Computed values

AgB3O5 [No. 33]
functional: DFT (r2SCAN)
dNN(B–O): 1.35 angstrom
dNN(Ag–O): 2.31 angstrom

Sc2AuGe [No. 11]
functional: DFT (r2SCAN)
R(450 nm): 47 %
R(550 nm): 48 %
R(633 nm): 49 %
R(650 nm): 50 %

RbLa2CoO5 [No. 127]
functional: r2SCAN+U
dNN(Co–O): 1.84 angstrom
dNN(La–O): 2.41 angstrom
dNN(Rb–O): 2.87 angstrom

RbGdSe2 [No. 166]
functional: r2SCAN+rVV10
average partial charge on rubidium by Bader partitioning: 0.79 e
average partial charge on gadolinium by Bader partitioning: 1.88 e
average partial charge on selenium by Bader partitioning: -1.33 e